DFT (r2SCAN) predicts that MgRuGa (space group Cmcm) has a calculated band gap of 0.0 eV. GW (G0W0@r2SCAN) predicts that C6H2B2Cl2Se4 (space group P-1) (at 2 GPa) has a calculated band gap of 4.5 eV.